Simulation summary

DFT-r2SCAN gives a Zn atom (bonded to 4 O; 3.34 Å from the defect) at interstitial H (charge -1; as H on metal; nearest metals In at 1.8 Å, In at 1.9 Å, Zn at 2.8 Å, Zn at 3.0 Å and Zn at 3.3 Å) in low-density amorphous InGaZnO₄ (5.24 g/cm³) (remark: not checked against measurements; a learned potential made the glass; usually not the lowest form at this charge; includes a lasting rearrangement of the glass; without the cell's charged background, about 0.2 eV higher per unit of positive charge; with the core hole its sign may differ) an initial-state Zn 1s binding-energy shift (relative to its element's mean in the defect-free film) of -0.48 eV and an initial-state Zn 1s binding-energy shift (relative to the same atom without the defect) of -0.41 eV.